Q: What does DFT-LDA give for VTi2Si3C6 [P3m1] (-1% [11-20] uniaxial strain)?
A: The electronic DOS in a window of about ±0.4 eV centered on the Fermi energy is 0.306 states/eV per atom.

Task: estimate the r2SCAN+rVV10 result for Sb3AsSeS2 [Cm] (remark: doubtful: two programs disagree under rev-vdW-DF2).
Answer: volume per atom 28.3 Å^3/atom

Q: What does PET-MAD-S 1.6 (machine-learned potential) give for In5As2Sb3 [R3m] (remark: without LO-TO splitting)?
A: The highest Γ-point phonon frequency is 215 1/cm.

Q: What does HSE06 hybrid DFT give for Fe3SnS2 [P63/mmc]?
A: The total magnetic moment per atom is 1.46 Bohr magnetons per atom.